Task: estimate the HSE12s result for HfNi$_3$Zn$_2$ [P$\bar{3}$m1].
Answer: DOS near E$_F$ (about ±0.4 eV) 0.433 states/eV per atom

Q: What does MS2 give for Ba$_2$Mg$_2$Au$_2$SiGe$_3$ [C2]?
A: The DOS near E$_F$ (about ±0.4 eV) is 0.278 states/eV per atom.

Task: estimate the HISS result for the point defect W$_{\mathrm{Nb}}$ in Nb$_2$Ru$_6$B [Fm$\bar{3}$m] (on 1 of 8 sublattice sites) (remark: doubtful: the average over energy may be far from the value at the Fermi level itself, and can even change the other way).
Answer: DOS near E$_F$ (about ±0.4 eV) 0.276 states/eV per atom

Task: estimate the HSE06 result for the (100) face of Rh$_2$Sb [Pnma] (t$_{film}$ = 8.5 Å).
Answer: DOS near E$_F$ (about ±0.4 eV) 0.543 states/eV per atom

Q: What does PBEsol give for the neutral point defect C$_{\mathrm{i}}$ in Ca$_2$RhPt$_3$Ga$_4$ [P$\bar{4}$m2] (30-atom simulation cell)?
A: The DOS near E$_F$ (about ±0.4 eV) is 0.458 states/eV per atom.

Q: What does HSE06 give for Ga substituting for Pt in L12 Pt3Ag [Pm-3m] (3.7% Ga)?
A: The DOS near E$_F$ (about ±0.4 eV) is 0.575 states/eV per atom.

Q: What does rMS-RPBEl give for the neutral point defect Zr$_{\mathrm{Ta}}$ in ZrTaIr$_6$ [P4/mmm] (32-atom simulation cell)?
A: The DOS near E$_F$ (about ±0.4 eV) is 0.602 states/eV per atom.

Task: estimate the PBEsol result for the point defect Li$_{\mathrm{Mg}}$ (9-fold site) in Mg$_4$La$_3$Sc [P4/mmm] (25% Li doping).
Answer: DOS near E$_F$ (about ±0.4 eV) 1.080 states/eV per atom